Simulation summary

We ran r2SCAN+rVV10 on the (111) surface of Sc2Ti2O7 (C2/m) and found that its surface energy is 1.2 J m-2.